First-principles data

Task: estimate the transition-state theory on HSE06-D3(BJ)//r2SCAN+rVV10 result for the reaction C2H6ClOSi* + H* → C2H7ClOSi at a full inhibitor layer of dichlorodimethylsilane (bound by SiMe2Cl2 + H* → SiC2H6Cl* + HCl; 3.3 per nm²) on amorphous HfO₂ surface with an OH density of 6.7 nm⁻² (1.19 nm² supercell) (remark: r2SCAN+rVV10 missed its lab check on layers' densities and losses; one patch of a glass that a learned potential made).
Answer: −kB d ln k_des/d(1/T) of the gaseous product at 250 °C 0.98 eV and log10 of the desorption rate constant of the gaseous product in s⁻¹ at 250 °C 8.9